DFT results

## Cs2PbZnBr6 [I4/m, No. 87]
PET-OMat-S+D3(BJ) (machine-learned potential) results
ΔHf: -1.51 eV per atom

## Sb10Se3 [R-3m, No. 166]
vdW-DF-C09 results
ΔHf: -0.11 eV per atom

## TiWAl4 [Amm2]
LDA results
remark: doubtful: it includes the strain energy of another functional's geometry
ΔHf: -0.22 eV per atom

## W2Hf3C5 [I-4m2, No. 119]
PBEsol results
ΔHf: 0.01 eV per atom

## MgSn3 [Cmmm]
PBE+D3(BJ) results
remark: doubtful: it includes the strain energy of another functional's geometry
ΔHf: -0.08 eV per atom

## SnGeSi2O8 [Cmm2]
RPBE+D3 results
remark: doubtful: it includes the strain energy of another functional's geometry
ΔHf: -1.93 eV per atom

## SrCaPb2S6 [I-42m]
PBE+D3(BJ) results
remark: doubtful: it includes the strain energy of another functional's geometry
ΔHf: -0.95 eV per atom

## Mn3NiSiO7 [P6_3, No. 173]
PBE+U results
ΔHf: -2.12 eV per atom

## CoNi3Si8 [Cmmm, No. 65]
PET-OMat-S (machine-learned potential) results
ΔHf: -0.40 eV per atom

## Ag2CuIn3Sn2 [Pm, No. 6]
PBEsol results
ΔHf: 0.03 eV per atom

## Ag3In4Bi [Pm, No. 6]
PBE+D3(BJ) results
remark: doubtful: it includes the strain energy of another functional's geometry
ΔHf: 0.03 eV per atom

## NaVO2 [C2/m, No. 12]
PBE results
remark: doubtful: it includes the strain energy of another functional's geometry
ΔHf: -2.05 eV per atom